+1% strained Cu(111) at 500 Pa and 300 °C by RPBE => minimum energy change for swapping with a second-layer atom 0.00 eV, O + H reaction barrier 1.06 eV
GaSb, doped with 10^18.4 cm⁻³ Be, grown at 630 °C with anion share 0.7 by our DFT code (r2SCAN) => log₁₀ of the hole density in cm⁻³ 18.44, E_A − E_V 0.00997 eV, log10 of the compensating charge density in cm⁻³ 12.81, supersaturation Δμ -0.758 eV
orthorhombic CaYSi2(010) surface in Pmn21, no. 31 by DFT-r2SCAN => surface energy per unit area 1.1 J m-2
Sr defect in Ga18In18N36 (layer thickness 5 nm) by VASP (PBE+U) => trap level above the valence band edge 0.7751 eV, e⁻ capture barrier 0.103 eV, base-10 logarithm of the SRH lifetime τ_SRH -8.89 s